{"compound": "Ag3Te(311) slab", "space_group": "Pm-3m, #221", "system": "7.7 Å film", "method": "r2SCAN+SOC", "ionization potential [eV]": 5.28}
{"compound": "NaSO2Br(010) slab", "space_group": "P21/m, #11", "system": "11.0 Å film", "method": "DFT (PBEsol)", "electron affinity [eV]": 4.66}
{"compound": "Ti3MoIr2(100) slab", "space_group": "Cmmm, #65", "system": "6.5 Å film", "method": "DFT (PBEsol)", "work function [eV]": 4.68}
{"compound": "Ti3NiS6(11-20) slab", "space_group": "R-3, #148", "system": "8.6 Å film", "method": "r2SCAN+rVV10", "remark": "doubtful: it includes the strain energy of another functional's geometry", "surface energy [J/m2]": 0.85}
{"compound": "ordered Zr1.25Ti0.75N", "space_group": "Pmm2, #25", "system": "neutral H interstitial, 36-atom cell", "method": "HSEsol", "density of states within about 0.4 eV of the Fermi level [states/eV per atom]": 0.365}
{"compound": "Ca4BiTe2I", "space_group": "I4/mmm, #139", "method": "PET-MAD-S 1.6 (machine-learned potential)", "formation energy [eV/atom]": -1.67}
{"compound": "MgYSc2O", "space_group": "P4/mmm, #123", "method": "HSE06 hybrid DFT", "density of states within about 0.4 eV of the Fermi level [states/eV per atom]": 0.518}
{"compound": "V2Pt(001) slab", "space_group": "Fmmm, #69", "system": "17.6 Å film", "method": "DFT-LDA", "work function [eV]": 5.10}
{"compound": "HoTiGe", "space_group": "P4/nmm", "system": "(100) surface, 4.0 Å film", "method": "DFT (PBEsol)", "work function [eV]": 3.17}
{"compound": "Fe3Ni13", "space_group": "P-6m2, #187", "system": "Au replacing Ni (next to 12 Ni), 1 in 39", "method": "mBEEF", "density of states within about 0.4 eV of the Fermi level [states/eV per atom]": 0.661, "spin polarisation near the Fermi level [%]": -56.56, "net spin moment of the cell [μB]": 54.56, "largest spin moment on one atom [μB]": 3.131}
{"compound": "Ta2V2CrRh", "space_group": "Pm, #6", "method": "PET-OMat-S (machine-learned potential)", "energy of mixing from V4CrRh and Ta4CrRh in the Cmmm structure [meV/atom]": 25.53}
{"compound": "WIr8(001) slab", "space_group": "I4/mmm, #139", "system": "7.7 Å film", "method": "HSE06 hybrid DFT", "computed band gap [eV]": 0.00}
{"compound": "Rb3KSn2I12", "space_group": "P1, #1", "method": "r2SCAN meta-GGA", "formation energy [eV/atom]": -1.17}
{"compound": "K2NaGaAs2", "system": "(010) thin film, about 7 Å thick, with Rb for the outermost K", "method": "TASK", "ionization potential [eV]": 1.27}
{"compound": "La4Pt2Pd2As3P", "space_group": "Imm2, #44", "method": "r2SCAN meta-GGA", "mean distance from As to its 3 nearest neighbours [Å]": 2.535}
{"compound": "NbWMoCo5", "space_group": "Amm2", "system": "neutral Mo-on-W antisite, 32-atom cell", "method": "r2SCAN meta-GGA", "density of states within about 0.4 eV of the Fermi level [states/eV per atom]": 0.888, "spin polarisation near the Fermi level [%]": -8.40, "net spin moment of the cell [μB]": 15.35, "largest spin moment on one atom [μB]": 1.428}